Task: estimate the r²SCAN-L result for cubic MgHfPd2 in Fm-3m.
Answer: density of states N(E) averaged over approximately EF ± 0.2 eV 0.589 states/eV per atom and Fermi-surface average of vF 5.937 10⁵ m/s

Task: estimate the HSE06 hybrid DFT result for orthorhombic Nb5Cr in Cmmm.
Answer: density of states N(E) averaged over approximately EF ± 0.2 eV 0.939 states/eV per atom

Task: estimate the PBEsol0 result for tetragonal YBiO4 in I4_1/amd.
Answer: computed electronic band gap 3.10 eV

Task: estimate the HISS result for Co7Ni5 in Pmm2 (+2% uniaxial strain along [001]).
Answer: magnetic moment per atom 1.60 μB/atom

Q: What does optB88-vdW give for monoclinic NbPtS2Se2 in Cm?
A: The density of states N(E) averaged over approximately EF ± 0.2 eV is 0.587 states/eV per atom.

Task: estimate the r2SCAN meta-GGA result for orthorhombic TiAgCu2 in Pmm2.
Answer: mean atomic volume 14.3 Å³ per atom

Task: estimate the r2SCAN meta-GGA result for tetragonal CsV2S2O in P4/mmm.
Answer: transverse elastic wave velocity in the polycrystal 3.091 km s⁻¹ and Debye characteristic temperature from elastic data 375.6 K

As measured, PbSe (Fm-3m) has a formation enthalpy of -99.997 kJ/mol.
Task: estimate the DFT (PBEsol) result for cubic lead selenide (PbSe) in Pm-3m.
Answer: ΔHf -0.34 eV atom⁻¹

Q: What does PET-OMat-S (machine-learned potential) give for rhombohedral H6NiO3F3 in R3m?
A: The B0 is 38 GPa.

Q: What does DFT (PBEsol) give for rhombohedral Al7N2P3As2 in R3m?
A: The mean atomic volume is 18.0 Å³ per atom.

Task: estimate the HSE06 hybrid DFT result for hexagonal zirconium monotelluride (ZrTe) in P-6m2 (+3% uniaxial strain along [1-100], other dimensions held) (remark: doubtful: the average over energy may be far from the value at the Fermi level itself, and can even change the other way).
Answer: density of states N(E) averaged over approximately EF ± 0.2 eV 0.113 states/eV per atom

Task: estimate the SevenNet-0 (machine-learned potential) result for rhombohedral MgNb2C in R3m.
Answer: C44 25.84 GPa, isotropic Poisson ratio (VRH) 0.349, longitudinal acoustic velocity (polycrystalline average) 5.280 km s⁻¹, transverse elastic wave velocity in the polycrystal 2.541 km s⁻¹ and Debye characteristic temperature from elastic data 337.5 K

Task: estimate the DFT (PBEsol) result for trigonal In5GaAs4Sb2 in P3m1.
Answer: ΔHf -0.13 eV atom⁻¹

Task: estimate the HSE06 hybrid DFT result for trigonal Ba3Au2Zn2P4 in P-3m1 (at 6 GPa).
Answer: computed electronic band gap 0.00 eV

Task: estimate the r²SCAN+rVV10 result for tetragonal Ge2Mg3ZnO6 in P4mm.
Answer: ΔHf -1.80 eV atom⁻¹

Task: estimate the rMS-RPBEl result for tetragonal Ru2VO6 in P4_2/mnm.
Answer: density of states N(E) averaged over approximately EF ± 0.4 eV 0.566 states/eV per atom